Calculated properties

Task: estimate the PET-MAD-S 1.6 (machine-learned potential) result for the Pb_In defect (site 1 of 3) in scandium indium nitride ScInN2 in Pmm2, orthorhombic (1 of 6 replaced).
Answer: substitution energy 2.05 eV